formula, symmetry, system, theory, remark, result, experimental value
TiN, -, [110] axis strained uniaxially by -1%, GFN1-xTB (tight binding), -, strain energy per atom 0.722 meV per atom; uniaxial stress σ (positive in tension) -2.759 GPa, -
ordered Ta₁.₅Nb₀.₅Se₈I, F222, [001] axis strained uniaxially by +1%, PET-OMat-S+D3(BJ) (machine-learned potential), -, strain energy per atom 0.431 meV per atom; uniaxial stress σ (positive in tension) 0.542 GPa, -
HfWMo2N4, P3m1, -, optB88-vdW, -, electronic density of states near the Fermi level (within about 0.2 eV) 0.368 states/eV per atom, -
WMo3, C2/m, R-3m order, DFT-PBEsol, -, electronic density of states near the Fermi level (within about 0.4 eV) 0.611 states/eV per atom; configurational energy (P2/m ordering taken as zero) 0.041 meV per atom, -
GeSb₂Se₂Te₂, R-3m, -, revTPSS, doubtful: it includes the strain energy of another functional's geometry, heat of formation 0.00 eV atom⁻¹, -
SnGe2O6, C222, -, SCAN, -, electron band mass 0.38 m_0, -
η2-AlCu, -, "(001) biaxial strain, ε = +3%", DFT-PBEsol, -, calculated bandgap 0.00 eV, "unstrained AlCu (C2/m): band gap = 0 eV (metallic, no gap)"
Rh₂O₃, R-3c, "(0001) plane strained biaxially by +1.6%, remaining dimensions unchanged", DFT-PBE, -, calculated bandgap 0.45 eV, "unstrained Rh2O3 (corundum, R-3c): optical gap = 1.22 eV (298 K, indirect, reflectance)"